Calculated properties

[r²SCAN ΔSCF] rock salt MgO, Ga-Ga pair (Ga_Mg–Ga_Mg), charge 0, atom: Ga with 6 O at 2.23 to 2.39 Å, part of the defect (remark: such values missed their lab check, which had only other elements): core-level Ga 2p binding-energy shift (relative to Ga on Mg's site at charge +1) = -2.35 eV, initial-state part of the Ga 2p shift (relative to Ga on Mg's site at charge +1) = -1.79 eV, final-state (screening) part of the Ga 2p shift (relative to Ga on Mg's site at charge +1) = -0.56 eV
[r²SCAN ΔSCF] amorphous In-Ga-O with In:Ga = 1:1, Ga atom (neighbours O at 1.88, 1.91, 1.98 and 1.99 Å; H at 1.69 Å; nearest metal Ga at 2.89 Å; 1.69 Å from the defect) at an O vacancy with one H 4.3 Å away (charge -1; as H on metal; the missing O was bonded to 1 In and 2 Ga; the metals nearest to the vacant site are Ga at 1.6 Å, Ga at 1.7 Å, In at 1.8 Å, Ga at 2.7 Å and Ga at 4.2 Å) (remark: not checked against measurements; a learned potential made the glass; metals trap two of the electrons, and in HSE06 such forms are almost never as stable as charge +1; without the cell's charged background, about 0.2 eV higher per unit of positive charge): core-level Ga 2p binding-energy shift (relative to its element's mean in the defect-free film) = -0.04 eV
[r²SCAN ΔSCF] amorphous Ga-Zn oxide (Ga:Zn = 1:1), Ga atom (neighbours O at 1.83, 1.86, 1.86 and 1.87 Å; nearest metal Ga at 2.91 Å; 2.4 Å from the defect) at interstitial H (charge +1; as a hydroxyl; nearest metals Ga at 2.4 Å, Zn at 2.4 Å, Ga at 2.7 Å, Ga at 2.7 Å and Zn at 2.9 Å) (remark: not checked against measurements; a learned potential made the glass; includes a lasting rearrangement of the glass; without the cell's charged background, about 0.2 eV higher per unit of positive charge): core-level Ga 2p binding-energy shift (relative to its element's mean in the defect-free film) = 0.50 eV
[PBEsol ΔSCF on HSE06 geometries] Al0.25Ga0.75N/GaN(0001) with the Al0.25Ga0.75N coherently strained to the substrate, Ga atom (bonded to 3 N at 1.87 Å; 2.4 Å from the defect's centre; 4.3 Å into the Al0.25Ga0.75N from the interface at the Ga face (0001) of GaN) at an N vacancy (charge +3; 3.5 Å into the Al0.25Ga0.75N from the interface at the Ga face (0001) of GaN) in a stack (remark: atoms' shifts narrowly missed their lab check; one small model of the interface; the alloy is an ordered stand-in; a final state kept from drawing electrons into an empty level): core-level Ga 2p binding-energy shift (relative to the same atom without the defect) = 1.67 eV, initial-state part of the Ga 2p shift (relative to the same atom without the defect) = 1.93 eV, final-state (screening) part of the Ga 2p shift (relative to the same atom without the defect) = -0.26 eV
[r²SCAN ΔSCF] amorphous oxide with a metal composition of In:Ga:Zn = 1:3:6, Ga atom (neighbours O at 1.80, 1.84 and 1.91 Å; H at 1.60 Å; nearest metal Zn at 2.72 Å; 1.6 Å from the defect) at an O vacancy holding two H (charge 0; as two H on metals; the missing O was bonded to 2 Ga and 1 Zn; nearest metals Ga at 1.8 Å, Ga at 1.9 Å, Zn at 2.5 Å, Ga at 2.6 Å and Zn at 3.2 Å) (remark: not checked against measurements; a learned potential made the glass): core-level Ga 2p binding-energy shift (relative to its element's mean in the defect-free film) = 0.47 eV
[r²SCAN ΔSCF] am-Ga2O3, Ga atom (with a share of the trapped electrons; neighbours O at 1.91, 2.03, 2.05 and 2.19 Å; nearest metal Ga at 2.51 Å; 1.6 Å from the defect) at an O vacancy (charge 0; the missing O was bonded to 3 Ga; nearest metals Ga at 1.6 Å, Ga at 1.6 Å, Ga at 2.7 Å, Ga at 3.1 Å and Ga at 3.6 Å) (remark: not checked against measurements; a learned potential made the glass): core-level Ga 2p binding-energy shift (relative to its element's mean in the defect-free film) = -0.37 eV
[PBEsol ΔSCF on HSE06 geometries] HfO2/GaN(0001) stack, Ga atom (bonded to 4 N at 1.93 to 2.01 Å; 2.0 Å from the defect's centre; 1.5 Å into the GaN from the interface at the N face (000-1) of GaN) at an N dangling bond (backed by three Ga) (charge +1; 0.9 Å into the GaN from the interface at the N face (000-1) of GaN) in a stack (remark: atoms' shifts narrowly missed their lab check; one small model of the interface; the defect has rebonded away from its first site): core-level Ga 2p binding-energy shift (relative to the mean line inside the GaN without the defect) = 0.06 eV, initial-state part of the Ga 2p shift (relative to the mean line inside the GaN without the defect) = 0.08 eV, final-state (screening) part of the Ga 2p shift (relative to the mean line inside the GaN without the defect) = -0.02 eV
[PBEsol ΔSCF on HSE06 geometries] SiO2 on polar-face GaN, Ga atom (bonded to 2 N at 1.95 to 1.98 Å and 1 Si at 2.44 Å; 2.3 Å from the defect's centre; 0.3 Å into the GaN from the interface at the Ga face (0001) of GaN) at an N vacancy (charge +1; 1.3 Å into the GaN from the interface at the Ga face (0001) of GaN) in a stack (remark: atoms' shifts narrowly missed their lab check; one small model of the interface; atoms move off their sites): core-level Ga 2p binding-energy shift (relative to the mean line inside the GaN without the defect) = 0.73 eV, initial-state part of the Ga 2p shift (relative to the mean line inside the GaN without the defect) = 0.73 eV, final-state (screening) part of the Ga 2p shift (relative to the mean line inside the GaN without the defect) = 0.00 eV
[r²SCAN ΔSCF] monoclinic ZrO2 (P21/c, no. 14), Ga-C pair (Ga_Zr–C_O), charge -3, on the O site with 4 Zr at 2.15 to 2.27 Å, atom: Ga with 3 O at 1.90 to 2.06 Å and 1 C at 1.95 Å, part of the defect (remark: such values missed their lab check, which had only other elements): core-level Ga 2p binding-energy shift (relative to Ga on Zr's site at charge -1) = -1.11 eV, initial-state part of the Ga 2p shift (relative to Ga on Zr's site at charge -1) = -0.74 eV, final-state (screening) part of the Ga 2p shift (relative to Ga on Zr's site at charge -1) = -0.37 eV
[HSE06 ΔSCF on r²SCAN geometries] amorphous Ga-Zn-O with Ga:Zn = 5:1, Ga atom (neighbours O at 1.81, 1.83, 1.90 and 1.93 Å; nearest metal Ga at 2.74 Å; 2.48 Å from the defect) at interstitial H (charge +1; as a hydroxyl; nearest metals Ga at 2.5 Å, Ga at 2.5 Å, Ga at 2.8 Å, Zn at 3.1 Å and Zn at 3.3 Å) (remark: not checked against measurements; a learned potential made the glass; without the cell's charged background, about 0.2 eV higher per unit of positive charge): core-level Ga 2p binding-energy shift (relative to its element's mean in the defect-free film) = 0.67 eV
[LAK ΔSCF on r²SCAN geometries] amorphous In-Ga-Zn oxide (In:Ga:Zn = 1:4:1), Ga atom (neighbours O at 1.85, 1.86, 1.89 and 1.93 Å; nearest metal Ga at 2.87 Å; 2.38 Å from the defect) at interstitial H (charge +1; as a hydroxyl; nearest metals Ga at 2.4 Å, Ga at 2.6 Å, In at 2.6 Å, Zn at 2.8 Å and In at 3.3 Å) (remark: not checked against measurements; a learned potential made the glass; includes a lasting rearrangement of the glass; without the cell's charged background, about 0.2 eV higher per unit of positive charge): core-level Ga 2p binding-energy shift (relative to its element's mean in the defect-free film) = 0.38 eV
[HSE06 ΔSCF on r²SCAN geometries] amorphous In-Ga-O with In:Ga = 1:5, Ga atom (neighbours O at 1.87, 1.88, 1.89 and 2.05 Å; H at 1.74 Å; nearest metal In at 3.02 Å; 1.74 Å from the defect) at an O vacancy holding two H (charge 0; as two H on metals; the missing O was bonded to 1 In and 2 Ga; nearest metals Ga at 2.0 Å, In at 2.0 Å, Ga at 2.4 Å, Ga at 3.0 Å and Ga at 3.2 Å) (remark: not checked against measurements; a learned potential made the glass): core-level Ga 2p binding-energy shift (relative to its element's mean in the defect-free film) = -0.17 eV
[LAK ΔSCF on r²SCAN geometries] amorphous InGaZnO4, Ga atom (neighbours O at 1.86, 1.87, 1.91 and 2.19 Å; H at 1.66 Å; nearest metal Zn at 3.03 Å; 1.66 Å from the defect) at an O vacancy holding one H (charge -1; as H on metal; the missing O was bonded to 2 In and 1 Zn; nearest metals In at 1.8 Å, In at 1.9 Å, Zn at 2.2 Å, Ga at 2.8 Å and Ga at 3.0 Å) (remark: not checked against measurements; a learned potential made the glass; the structure isn't a minimum in HSE06; it may ionize in a larger cell; metals trap two of the electrons, and in HSE06 such forms are almost never as stable as charge +1; without the cell's charged background, about 0.2 eV higher per unit of positive charge): core-level Ga 2p binding-energy shift (relative to its element's mean in the defect-free film) = -0.05 eV
[LAK ΔSCF on r²SCAN geometries] amorphous oxide with a metal composition of In:Ga:Zn = 3:2:1, Ga atom (neighbours O at 1.82, 1.83 and 1.88 Å; H at 1.67 Å; nearest metal Ga at 2.78 Å; 1.67 Å from the defect) at an O vacancy holding one H (charge -1; as H on metal; the missing O was bonded to 2 In and 2 Ga; nearest metals Ga at 1.7 Å, Ga at 1.9 Å, In at 2.9 Å, In at 3.4 Å and In at 3.4 Å) (remark: not checked against measurements; a learned potential made the glass; it may ionize in a larger cell; metals trap two of the electrons, and in HSE06 such forms are almost never as stable as charge +1; includes a lasting rearrangement of the glass; without the cell's charged background, about 0.2 eV higher per unit of positive charge): core-level Ga 2p binding-energy shift (relative to its element's mean in the defect-free film) = 0.61 eV
[HSE06 ΔSCF] a-Al2O3/(-201) β-Ga2O3 heterostructure, Ga atom (bonded to 3 O at 1.93 to 2.13 Å; 1.5 Å from the defect's centre; 3.8 Å into the β-Ga2O3 from the interface) at an O vacancy (charge 0; 3.1 Å into the β-Ga2O3 from the interface) in a stack (remark: atoms' shifts narrowly missed their lab check; one small model of the interface; the glass has partly ordered): core-level Ga 2p binding-energy shift (relative to the same atom without the defect) = -0.97 eV
[r²SCAN ΔSCF] amorphous Ga-Zn-O with Ga:Zn = 2:1, Ga atom (with a share of the trapped electrons; neighbours O at 1.90, 1.90 and 1.92 Å; nearest metal Ga at 2.46 Å; 3.9 Å from the defect) at an O vacancy holding one H (charge -1; as H on metal; the missing O was bonded to 2 Ga and 1 Zn; nearest metals Ga at 1.6 Å, Zn at 1.8 Å, Ga at 3.1 Å, Zn at 3.4 Å and Ga at 3.5 Å) (remark: not checked against measurements; a learned potential made the glass; metals trap two of the electrons; without the cell's charged background, about 0.2 eV higher per unit of positive charge): core-level Ga 2p binding-energy shift (relative to its element's mean in the defect-free film) = -0.59 eV
[r²SCAN ΔSCF] amorphous oxide with a metal composition of In:Ga:Zn = 1:3:2, Ga atom (neighbours O at 1.88, 1.90, 1.98, 1.99 and 2.08 Å; nearest metal Ga at 2.95 Å; 2.54 Å from the defect) at interstitial H (charge +1; as a hydroxyl; nearest metals Ga at 2.5 Å, Ga at 2.5 Å, Ga at 3.3 Å, Zn at 3.4 Å and Ga at 3.5 Å) (remark: not checked against measurements; a learned potential made the glass; without the cell's charged background, about 0.2 eV higher per unit of positive charge): core-level Ga 2p binding-energy shift (relative to its element's mean in the defect-free film) = 0.72 eV
[LAK ΔSCF on r²SCAN geometries] amorphous oxide with a metal composition of In:Ga:Zn = 5:1:3, Ga atom (neighbours O at 1.81, 1.82 and 1.85 Å; H at 1.65 Å; nearest metal Zn at 3.07 Å; 1.65 Å from the defect) at an O vacancy holding one H (charge +1; as H on metal; the missing O was bonded to 1 In, 1 Ga and 1 Zn; nearest metals Ga at 1.7 Å, Zn at 1.8 Å, In at 2.3 Å, Zn at 3.4 Å and In at 3.5 Å) (remark: not checked against measurements; a learned potential made the glass; without the cell's charged background, about 0.2 eV higher per unit of positive charge): core-level Ga 2p binding-energy shift (relative to its element's mean in the defect-free film) = 0.25 eV
[HSE06 ΔSCF on r²SCAN geometries] zinc blende GaP, phosphorus–gallium divacancy (V_P–V_Ga), charge 0, atom: Ga with 3 P at 2.29 to 2.31 Å, 2.9 Å from the defect (remark: such values missed their lab check, which had only other elements; one k-point can split like atoms by about 0.3 eV): core-level Ga 2p binding-energy shift (relative to the perfect crystal) = 0.81 eV
[r²SCAN ΔSCF] amorphous In-Ga-O with In:Ga = 1:2, Ga atom (neighbours O at 1.78, 1.79, 1.83 and 1.93 Å; nearest metal In at 3.02 Å; 2.43 Å from the defect) at interstitial H (charge +1; as a hydroxyl; nearest metals Ga at 2.2 Å, Ga at 2.4 Å, Ga at 2.7 Å, Ga at 2.7 Å and Ga at 2.8 Å) (remark: not checked against measurements; a learned potential made the glass; includes a lasting rearrangement of the glass; without the cell's charged background, about 0.2 eV higher per unit of positive charge): core-level Ga 2p binding-energy shift (relative to its element's mean in the defect-free film) = 0.02 eV
[HSE06 ΔSCF on r²SCAN geometries] amorphous oxide with a metal composition of In:Ga:Zn = 2:1:1, metal with a share of the trapped electrons at an O vacancy holding one H (charge -1; with two electrons trapped on metals) (remark: not checked against measurements; a learned potential made the glass; without the cell's charged background, about 0.2 eV higher per unit of positive charge; most sites may ionize in a larger cell; some sites aren't minima in HSE06; some sites include a lasting rearrangement of the glass; most sites are probably less stable than at charge +1): core-level Ga 2p binding-energy shift (relative to its element's mean in the defect-free film, mean over 21 sites where that is Ga) = -0.48 eV, core-level Ga 2p binding-energy shift (relative to its element's mean in the defect-free film, lowest of 21 sites where that is Ga) = -1.17 eV, core-level Ga 2p binding-energy shift (relative to its element's mean in the defect-free film, highest of 21 sites where that is Ga) = 0.03 eV, core-level Ga 2p binding-energy shift (relative to its element's mean in the defect-free film, mean over the 16 sites where it's bonded to 3 O) = -0.56 eV, core-level Ga 2p binding-energy shift (relative to its element's mean in the defect-free film, mean over the 3 sites where it's bonded to 4 O) = -0.25 eV, core-level In 3d binding-energy shift (relative to its element's mean in the defect-free film, mean over 33 sites where that is In) = -0.55 eV
[HSE06 ΔSCF on r²SCAN geometries] amorphous oxide with a metal composition of In:Ga:Zn = 4:2:3, metal with a share of the trapped electrons at an O vacancy (charge 0) (remark: not checked against measurements; a learned potential made the glass; some sites may ionize in a larger cell): core-level Ga 2p binding-energy shift (relative to its element's mean in the defect-free film, mean over 11 sites where that is Ga) = -0.39 eV, core-level Ga 2p binding-energy shift (relative to its element's mean in the defect-free film, lowest of 11 sites where that is Ga) = -0.83 eV, core-level Ga 2p binding-energy shift (relative to its element's mean in the defect-free film, highest of 11 sites where that is Ga) = -0.03 eV, scatter (1σ) of the core-level Ga 2p binding-energy shift (over 11 sites where that is Ga) = 0.25 eV
[r²SCAN ΔSCF] amorphous In-Ga-Zn oxide (In:Ga:Zn = 1:1:4), nearest metal to an H on metal at an O vacancy holding two H (charge 0) (remark: not checked against measurements; a learned potential made the glass; some sites include a lasting rearrangement of the glass): core-level Ga 2p binding-energy shift (relative to its element's mean in the defect-free film, mean over 4 sites where that is Ga) = 0.18 eV, core-level Ga 2p binding-energy shift (relative to its element's mean in the defect-free film, lowest of 4 sites where that is Ga) = -0.14 eV, core-level Ga 2p binding-energy shift (relative to its element's mean in the defect-free film, highest of 4 sites where that is Ga) = 0.44 eV, scatter (1σ) of the core-level Ga 2p binding-energy shift (over 4 sites where that is Ga) = 0.25 eV, core-level Zn 2p binding-energy shift (relative to its element's mean in the defect-free film, mean over 7 sites where that is Zn) = 0.23 eV, core-level Zn 2p binding-energy shift (relative to its element's mean in the defect-free film, lowest of 7 sites where that is Zn) = -0.18 eV
[PBEsol ΔSCF on r²SCAN geometries] zinc blende GaAs (F-43m, no. 216), Te-N pair (Te_As–N_As), charge +1, atom: Ga with 1 N at 2.03 Å, 2 As at 2.48 Å and 1 Te at 2.74 Å, 2.0 Å from the defect (remark: such values missed their lab check, which had only other elements; one k-point can split like atoms by about 0.3 eV): core-level Ga 2p binding-energy shift (relative to the perfect crystal) = 0.67 eV